DFT results

- substrate-free ZrO2 film 12 cation layers thick, cut parallel to the (011) plane of the monoclinic P21/c crystal, bare surfaces: r²SCAN+rVV10 (remark: not checked against measurements) average cation Bader charge in cation layer 1 from the surface (averaged over both surfaces) 2.60 e, average cation Bader charge in cation layer 2 from the surface (averaged over both surfaces) 2.66 e, average cation Bader charge in cation layer 3 from the surface (averaged over both surfaces) 2.67 e, average cation Bader charge in cation layer 4 from the surface (averaged over both surfaces) 2.67 e, average cation Bader charge in cation layer 5 from the surface (averaged over both surfaces) 2.67 e, average cation Bader charge in cation layer 6 from the surface (averaged over both surfaces) 2.67 e
- free-standing Hf0.5Zr0.5O2 slab (parent phase: tetragonal P42/nmc, orientation: (101), cation layers: 5), indices defined for lattice constants 3.6, 3.6, 5.2 Å, hafnium and zirconium occupying alternate planes, double-sided adsorption with 1 H2O per side in a 45 Å² cell: r²SCAN+rVV10 (remark: not checked against measurements; sensitive to the arrangement of H) mean cation q_Bader (cation layer 1 from the higher-E_vac face) 2.66 e, mean cation q_Bader (cation layer 2 from the higher-E_vac face) 2.68 e, mean cation q_Bader (cation layer 3 from the higher-E_vac face) 2.68 e, mean cation q_Bader (cation layer 4 from the higher-E_vac face) 2.68 e, mean cation q_Bader (cation layer 5 from the higher-E_vac face) 2.67 e
- substrate-free HfO2 film 5 cation layers thick, cut parallel to the (-111) plane of the monoclinic P21/c crystal, surface excess of 1 O per 44 Å² on each side, as peroxo species: r²SCAN+rVV10 (remark: not checked against measurements) average cation Bader charge in cation layer 1 from the surface (averaged over both surfaces) 2.63 e, average cation Bader charge in cation layer 2 from the surface (averaged over both surfaces) 2.66 e, average cation Bader charge in cation layer 3 from the surface (averaged over both surfaces) 2.65 e